First-principles data

At the r2SCAN+rVV10//rev-vdW-DF2 level, the reaction Ru(EtCp)2* → Ru(EtCp)* + (EtCp)* on Ru(0001) precovered with 7.5 O per nm² (slab area 1.59 × 10⁻¹⁴ cm² per cell) (remark: the same calculation in rev-vdW-DF2 missed its lab check on clean surfaces' barriers; the clean surface's value is doubtful; DFT didn't follow the whole path) shows an energy of the transition state less that on the clean surface, both relative to the gas of 0.34 eV. At the RPBE//rev-vdW-DF2 level, the reaction MoCp(CO)2(NO)* → Mo(CO)2(NO)* + (Cp)* on Mo(110) precovered with 11.4 H per nm² (slab area 1.75 × 10⁻¹⁴ cm² per cell) (remark: DFT didn't follow the whole path; the clean surface's value is doubtful) shows an energy of the transition state less that on the clean surface, both relative to the gas of 2.62 eV.